{"formula": "O vacancy near the amorphous Al2O3/amorphous InGaZn4O7 interface", "case": "0.2 Å into the amorphous InGaZn4O7 from interface 2, at a site bonded to 1 Al + 1 In + 1 Zn", "xc": "HSE", "remark": "one site in one model; the glass itself may hold the carrier; a lower structure may be missing; this method missed its lab check", "(+2/0) charge transition level above the VBM of amorphous InGaZn4O7 [eV]": 2.40, "EC − Et (+2/0, a-InGaZn4O7) [eV]": 0.07, "(+2/0) charge transition level above the VBM of amorphous Al2O3 [eV]": 2.51, "EC − Et (+2/0, a-Al2O3) [eV]": 2.93}
{"formula": "hydrogen interstitial near the heterointerface of an amorphous HfO2 film on amorphous InGaZn4O7", "case": "3.9 Å into the amorphous InGaZn4O7 from interface 2, bonded to 1 O at charge +1, bonded to 2 Zn at charge -1", "xc": "TASK", "remark": "one site in one model; one charge is only metastable; the glass itself may hold the carrier; the same calculation in HSE06 missed its lab check", "(+1/-1) charge transition level above the VBM of amorphous InGaZn4O7 [eV]": 2.73}